diffusion of Ru along the Σ11 (113)[1-10] symmetric tilt GB in fcc Ir by DFT (r2SCAN) (remark: this method missed its lab check) => activation energy including any defect formation (along [1-10]) 2.72 eV, activation energy including any defect formation (along [33-2]) 4.00 eV
reaction AlCl3* → AlCl2* + Cl* on Al-terminated RuAl(100) precovered with 1.9 tmm per nm², 1.07 nm² cell, tmm: trimethylenemethane by RPBE//rev-vdW-DF2 (remark: the saddle has no imaginary mode on a rigid slab; the saddle is mainly another motion than the bond's breaking; the clean surface's value is doubtful) => energy of the transition state less that on the clean surface, both relative to the gas 1.10 eV
3C-silicon carbide, (V_C + Al_Si) complex, 3C polytype, charge 0, spin 1/2, about Cs symmetry, nucleus: Si with 4 C at 1.88 to 1.90 Å, 3.04 Å from the atom with the most spin by PBEsol on HSE06 geometries (remark: another electronic state than HSE06's) => net spin on the atom (in its Voronoi cell) 0.010 electrons
wurtzite aluminum nitride, (Y_Al + Si_Al) complex, charge -1, atom: N with 1 Si at 1.80 Å, 2 Al at 1.84 to 1.85 Å and 1 Y at 2.25 Å, 1.8 Å from the defect by DFT (r2SCAN) => Bader charge of N (ground state) -2.28 e, change in the Bader charge of N (from the perfect crystal) 0.12 e
beta-gallium oxide [No. 12], (Hᵢ + S_O) complex, at the O site with 3 Ga neighbors (average distance 1.91 Å), spin moment 0 μB in the +3 charge state and 1 μB in the +2 charge state by DD-r2SCAN (remark: one charge is never the lowest (negative U); the pair isn't bound at some charges) => mass-weighted displacement ΔQ between the charge states (+3/+2) 6.04 amu^½ Å, largest displacement of an atom between the charge states (+3/+2) 0.86 Å
a Ga dangling bond (backed by three N) with added OH near the interface of SiO2 on the polar faces of GaN, 0.6 Å into the GaN from interface 1, the Ga face, (0001), of GaN against SiO2 by HISS (remark: one site in one model; the site was built around H, so may be tight; a lower structure may be missing; the passivant also bonds to other atoms; not checked against measurements) => passivation reaction energy (negative if exothermic) exchanging atoms with O2 molecules and H2 molecules (Fermi level at mid-gap of GaN) -2.99 eV, passivation reaction energy (negative if exothermic) from H2O, releasing 1/2 H2 (Fermi level at mid-gap of GaN) -0.23 eV
gaseous GaH(OH2), name: aquahydridogallium by G0W0@ωB97X-D3(BJ)//ωB97X-D3(BJ) => binding energy of occupied level 1 (counted from the highest, with levels of like energy grouped) 7.6 eV
Nb diffusion along the (11-22)[1-100] symmetric tilt grain boundary in hcp Ru by RPBE (remark: the same calculation in r2SCAN missed its lab check) => segregation energy from its most stable site in bulk Ru (negative if bound) -0.32 eV